Mn2Co2RhSb (P-3m1, no. 164), transition: Curie | r2SCAN linear response, Monte Carlo | Curie point from linear-response theory 1044 K
NaAgBi (P-6m2) | r2SCAN+rVV10 | calculated band gap 0.00 eV